First-principles data

* Sc4O5 (001) (space group I4/m): r2SCAN work function φ 1.73 eV
* Zr2Co3Ga (10-11) (space group P6_3/mmc), spin-restricted: PBEsol work function φ 3.62 eV
* La3InN2 (space group P63/mmc), (11-20) surface: r2SCAN work function φ 2.51 eV
* ThScCu4 (space group F-43m), (100) surface: r2SCAN work function φ 3.54 eV
* Sc2ZrWRu4 (01-18) (space group R-3m): LDA work function φ 4.45 eV
* Heusler Ir2MnAl (110): r2SCAN work function φ 4.92 eV
* CuAgAl (101) (space group P2/m): r2SCAN work function φ 4.32 eV
* Sn3Si2O(PO4)6 (space group R-3), (0001) surface: r2SCAN work function φ 7.89 eV
* GdAl (space group Pbcm), (121) surface: r2SCAN work function φ 3.16 eV
* RhSn (30-31) (space group P6/mmm): r2SCAN work function φ 4.49 eV
* CsW3Te3 (space group P63/m), (11-20) surface: r²SCAN+rVV10 work function φ 3.44 eV
* ε-zirconium dihydride (213): r2SCAN work function φ 3.28 eV